r2SCAN+U predicts that Li3Co2GaO6 (P-3m1) has a net magnetic moment of 0.00 μB per atom.
r2SCAN meta-GGA gives triclinic Cl4O3 (P-1) a net magnetic moment of 0.00 μB per atom.
HSE06+D3 gives trigonal Ni2SeBr2 (P-3m1) a largest atomic moment of 1.51 μB, a magnetisation of 0.00 T and a lead of parallel spins over the best other order of -159 meV per magnetic atom.
r2SCAN+U predicts that SrLaVO4 (C2) has a volume of 13.6 Å³ per atom.
r2SCAN meta-GGA predicts that Mn3GaN3 (Cm) has a formation energy of -0.43 eV per atom.
HSE06 hybrid DFT gives orthorhombic MgBaH4 (Cmcm) a net magnetic moment of 0.00 μB per atom.
r2SCAN meta-GGA predicts that cubic AlBa2AsO6 (Fm-3m) has a density of 6.64 g/cm³, an energy above competing phases of 278 meV/atom and a cohesive energy of 5.26 eV/atom.
HSE06 hybrid DFT predicts that tetragonal Pb9Cs4 (I4mm) has a calculated band gap of 1.51 eV.